Calculated properties

aqueous conversion of [BiF(OH)(H2O)3]⁺ (distorted square pyramidal, singlet) to [BiF(OH)(H2O)4]⁺ (pentagonal pyramidal, singlet), balanced by liquid water | PBE0-D3(BJ)/SMD//B3LYP-D4 with no outer waters (remark: not checked against measurements) | ΔG° at 25 °C: 7.2 kJ mol⁻¹
aqueous conversion of [Ti(H2O)7]⁴⁺ (capped trigonal prismatic, singlet) to [Ti(H2O)8]⁴⁺ (square antiprismatic, singlet), balanced by liquid water | r²SCAN-D4/SMD//B3LYP-D4 with no outer waters (remark: not checked against measurements) | ΔG° at 25 °C: 2.9 kJ mol⁻¹
aqueous conversion of [Fe(C4H5NO4)(H2O)3]⁺ (octahedral, sextet, ligand bound by 1 amine N and 2 carboxyl O) to [Fe(C4H5NO4)(H2O)4]⁺ (capped trigonal prismatic, sextet, ligand bound by 1 amine N and 2 carboxyl O), balanced by liquid water; ligand, in any protonation state: iminodiacetate | r²SCAN-D4/SMD//B3LYP-D4 with no outer waters (remark: not checked against measurements) | ΔG° at 25 °C: 16.8 kJ mol⁻¹
aqueous conversion of [Cu(CH3S)(H2O)4]⁺ (square pyramidal, doublet, ligand bound by 1 thiol S) to [Cu(CH3S)(H2O)3]⁺ (tetrahedral, doublet, ligand bound by 1 thiol S), balanced by liquid water; ligand, in any protonation state: methanethiolate | PBE0-D3(BJ)/SMD//B3LYP-D4 with no outer waters (remark: not checked against measurements) | ΔG° at 25 °C: 2.3 kJ mol⁻¹
aqueous conversion of [MoO3(C9H6NO)(H2O)]⁻ (distorted octahedral, singlet, ligand bound by 1 phenolic O and 1 ring N) to [MoO3(C9H6NO)]⁻ (trigonal bipyramidal, singlet, ligand bound by 1 phenolic O and 1 ring N), balanced by liquid water; ligand, in any protonation state: 8-hydroxyquinolinate | ωB97M-V/SMD//B3LYP-D4 with no outer waters (remark: not checked against measurements) | ΔG° at 25 °C: -12.4 kJ mol⁻¹
the aqueous conversion of [Cu(C7H3NO4)(H2O)2] (square pyramidal, doublet, ligand bound by 2 carboxyl O and 1 ring N) to [Cu(C7H3NO4)(H2O)3] (octahedral, doublet, ligand bound by 2 carboxyl O and 1 ring N), balanced by liquid water; ligand, in any protonation state: dipicolinate | PBE0-D3(BJ)/SMD//B3LYP-D4 with no outer waters (remark: not checked against measurements) | ΔG° at 25 °C: 8.5 kJ mol⁻¹
aqueous conversion of [Hf(NO3)(OH)(H2O)5]²⁺ (dodecahedral, singlet, ligand bound by 2 O) to [Hf(NO3)(OH)(H2O)4]²⁺ (pentagonal bipyramidal, singlet, ligand bound by 2 O), balanced by liquid water; ligand, in any protonation state: nitrate | r²SCAN-D4/SMD//B3LYP-D4 with no outer waters (remark: not checked against measurements) | ΔG° at 25 °C: -2.2 kJ mol⁻¹
aqueous conversion of [Sn(C2H4O7P2)(H2O)2]²⁻ (distorted seesaw, singlet, ligand bound by 2 phosphoryl O, protonated at alcohol O) to [Sn(C2H4O7P2)]²⁻ (trigonal pyramidal, singlet, ligand bound by 1 alcohol O and 2 phosphoryl O, protonated at phosphoryl O), balanced by liquid water; ligand, in any protonation state: 1-hydroxyethane-1,1-diphosphonate | ωB97M-V/SMD//B3LYP-D4 with no outer waters (remark: not checked against measurements) | ΔG° at 25 °C: -15.9 kJ mol⁻¹